Calculated properties

Ba1 Pb1 S4 Sn2 in C2/m by DFT-PBEsol => shortest Pb–neighbor distance in the first coordination shell 2.950 angstrom, maximum distance from Pb to its first-shell neighbors 2.977 angstrom
O5 Pb1 S2 in P2_1/c by DFT-PBEsol => shortest Pb–neighbor distance in the first coordination shell 2.491 angstrom, maximum distance from Pb to its first-shell neighbors 3.194 angstrom
Bi1 Pb1 in C2/m by DFT-PBE => shortest Pb–neighbor distance in the first coordination shell 3.155 angstrom, maximum distance from Pb to its first-shell neighbors 3.411 angstrom
O9 Pb3 Sn1 Ti2 in Pm by DFT-PBE => shortest Pb–neighbor distance in the first coordination shell 2.456 angstrom, maximum distance from Pb to its first-shell neighbors 2.953 angstrom